Q: What does r2SCAN+rVV10 give for monolayer H-terminated Si(111) (one H per top Si atom) after adsorbing 0.9 HCl molecules per nm² (1.15 nm² cell) (remark: a rebuilt layer, which a real surface needn't reach)?
A: The mean net atomic charge (Bader) before modification, surface Si that gains 1 added Cl neighbors is 0.67 e, the mean atoms-in-molecules (AIM) Bader charge after the modification for surface Si having 1 added Cl in its coordination shell is 0.56 e, the average initial length of the Si–Si back bonds left unbroken by the modification, for surface Si atoms that bond to 1 added Cl is 2.346 angstrom and the average backbond length to Si after the modification for surface Si bound to 1 of the added Cl (intact backbonds only) is 2.343 angstrom.

Task: estimate the HSE result for a substitutional Ba impurity at the Si site (BaSi) in beta-Si3N4 (remark: a further charge may be stable).
Answer: highest thermodynamically stable charge state 0.00 e and lower limit of the stable charge states -2 e

Q: What does r2SCAN+rVV10 give for perovskite CaZrO3 (stress-free, space group Pnma, pseudocubic axes a ≤ b ≤ c)?
A: The unit-cell edge length a is 3.995 angstrom, the b-axis length is 4.003 angstrom, the cell length c is 4.003 angstrom and the unit-cell volume per formula unit (V/Z) is 63.97 Å3.

Task: estimate the r2SCAN+rVV10//rev-vdW-DF2 result for Mo(111) with adsorbed MoOBr2 (remark: the same calculation in rev-vdW-DF2 missed its lab check on binding energies).
Answer: adsorption free energy in the harmonic approximation at 200 °C and 10 Pa -5.46 eV, adsorption free energy in the harmonic approximation at 300 °C and 10 Pa -5.15 eV and adsorption free energy in the harmonic approximation at 400 °C and 10 Pa -4.85 eV